r2SCAN-D4//ωB97X-D3(BJ) gives the gas-phase DI channel e⁻ + TaCl5(CO) → 2e⁻ + TaCl4(CO)⁺ + Cl (remark: not checked against measurements) a thermochemical onset at 0 K of 10.79 eV.